Computed values

Crystal; Symmetry; System; Method; Remark; Result; experimental value
(010)-oriented Cd1 Hg1 Se3 Zn1 surface; Cm; thickness t = 10.5 Å; HSE06; -; γ_surf 0.26 J/m²; -
Sn5 Te7; P3̄m1; -; MVS; -; density of electronic states g(E) within roughly 0.4 eV on either side of the Fermi level 0.411 states/eV per atom; -
Co5 Fe4 Ni7; P2/m; zinc-for-iron substitution (site 4 of 4), site fraction 1/8; r2SCAN; -; "lattice parameter a 5.010 Å; b-axis lattice constant 4.953 Å; c 7.047 Å; average bond length at the dopant site (12 nearest neighbors) 2.507 Å; change in cell volume per atom 0.200 %"; -
NaIrPb2O6; R3; neutral Na vacancy, 40-atom cell, from the pure elements; LDA; doubtful: it includes the strain energy of another functional's geometry; defect formation energy 3.83 eV; -
magnesium acetylide; P4₂/mnm; indium-for-magnesium substitution, site fraction 1/16; LDA; doubtful: it includes the strain energy of another functional's geometry; substitution energy E_sub 2.60 eV; -
Al2 Cd1 In5 Sb8; C2; two solute atoms near each other; MS1; doubtful: it includes the strain energy of another functional's geometry; energy of the pair relative to the two isolated defects 0.067 eV; -
ScMo5; C2/m; (100) surface, 19.1 Å film; r2SCAN; -; work function φ 3.93 eV; -
(100)-oriented Al1 Ga1 In2 Te4 surface; C2; thickness t = 7.0 Å; PBEsol; -; electron affinity 4.22 eV; -
Ge1 O6 W1 Zn1; P3̄1c; -; PBEsol; doubtful; hole conductivity effective mass (directional harmonic mean) 1.008 m0; -
Mg2Ir3Zn3; Amm2; Ag substituting for Ir (site 2 of 2), 1 in 9; r2SCAN; -; "lattice parameter a 2.883 Å; b-axis lattice constant 11.88 Å; c 7.018 Å; average bond length at the dopant site (12 nearest neighbors) 2.811 Å; change in cell volume per atom 1.133 %"; -
V5Se3S; Cm; -; PBEsol; -; "density of electronic states g(E) within roughly 0.4 eV on either side of the Fermi level 0.690 states/eV per atom; ΔH_mix relative to V₅Se₄ (I4/m) and V₅S₄ (I4/m) 3.536 meV per atom"; -
(112̄0)-oriented Co6 Pd1 surface; R3̄m; thickness t = 3.8 Å; PET-OMat-S (machine-learned potential); -; γ_surf 2.19 J/m²; -
Al1 Zn7; I4/mmm; -; r2SCAN; -; volume 14.6 Å3/atom; -
Ag1 Pt7; Fm3̄m; neutral antisite silver on the platinum sublattice (next to 12 Pt), periodic cell with 32 atoms; TASK; -; density of electronic states g(E) within roughly 0.4 eV on either side of the Fermi level 1.040 states/eV per atom; -
Ca4Ag2CN; Amm2; -; PBEsol; -; E_f -0.21 eV atom⁻¹; -
Zr4AlC3; P63/mmc; -; OFR2; -; density of electronic states g(E) within roughly 0.4 eV on either side of the Fermi level 0.256 states/eV per atom; -
Ba5 Ga5 Si1; P6̄m2; neutral gallium monovacancy (4-fold site), periodic cell with 33 atoms; PBEsol; -; density of electronic states g(E) within roughly 0.4 eV on either side of the Fermi level 0.466 states/eV per atom; -
Ti3Cu3O; Fd-3m; Cl substituting for O, 1 in 4; r2SCAN; -; density of electronic states g(E) within roughly 0.4 eV on either side of the Fermi level 0.872 states/eV per atom; -
BiSbSi3S9; P63; -; PBEsol; -; hole conductivity effective mass (directional harmonic mean) 1.946 m0; -
NaLi2Sb; Fm-3m; (110) surface, 12.0 Å film; HSE06; -; calculated E_gap 1.22 eV; -
In2AuCoSb2; R-3m; (11-20) surface, 4.4 Å film; r2SCAN+rVV10; -; density of electronic states g(E) within roughly 0.2 eV on either side of the Fermi level 0.512 states/eV per atom; -
Cu5 Ge1; R32; neutral nitrogen interstitial, periodic cell with 24 atoms; PBEsol; -; density of electronic states g(E) within roughly 0.4 eV on either side of the Fermi level 0.287 states/eV per atom; -
Fr2Te3; Cmc21; (110) surface, 6.9 Å film; rMS-RPBEl; -; calculated smallest direct gap 1.476 eV; -
Al2 As3 Ga5 Sb4; Imm2; neutral antisite aluminum on the arsenic sublattice (next to 1 Al and 3 Ga), 28-atom cell, μi = μi(pure element); LDA; doubtful: it includes the strain energy of another functional's geometry; defect formation energy 2.11 eV; -
As2 Hf3 P2 Zr3; Cm; -; PBEsol; -; E_f -0.96 eV atom⁻¹; -
magnesium sesquicarbide; C2/m; tungsten-for-magnesium substitution, site fraction 1/16; r2SCAN+rVV10; -; substitution energy E_sub 3.21 eV; -
Ta2IrAl3; P63/mmc; -; r2SCAN; -; E_f -0.65 eV atom⁻¹; -
Se6 Sn1 Ta1 Ti1; P3m1; aluminum-for-tin substitution, site fraction 1/4; r2SCAN+D3(BJ); -; density of electronic states g(E) within roughly 0.4 eV on either side of the Fermi level 0.364 states/eV per atom; -
(112̄0)-oriented silver chloride surface; R3m; thickness t = 10.4 Å; HSE12; -; calculated smallest direct gap 3.317 eV; bulk AgCl (phase not stated): smallest direct gap 5.46 eV (4.2 K, exciton peak plus binding energy, optical absorption)
Cd1 S3 Zn2; Imm2; neutral antisite zinc on the cadmium sublattice, periodic cell with 30 atoms; DD-PBE0; -; "calculated widest gap in the density of states around EF 2.969 eV; calculated ε(lowest unoccupied) − ε(highest occupied) 2.969 eV"; -
Al3 Cr2; P4₁32; -; PBEsol; -; E_f -0.10 eV atom⁻¹; Cr0.4Al0.6 (alloy): formation enthalpy -3.6 kcal/mol
zirconium vanadate; Pa3̄; tungsten-for-zirconium substitution, site fraction 1/4; PBEsol; doubtful; substitution energy E_sub 4.02 eV; -